Simulation summary

Task: estimate the GGA-PBEsol result for BaMg2P2 (P-3m1) (remark: without LO-TO splitting).
Answer: ω_max(Γ) 302 cm-1

Q: What does GGA-PBEsol give for TiN (remark: without LO-TO splitting)?
A: The ω_max(Γ) is 536 cm-1.